Calculated properties

KInHf2Se6 (Amm2) by PET-OMat-S (machine-learned potential) (remark: without LO-TO splitting) => top optical phonon 251 cm⁻¹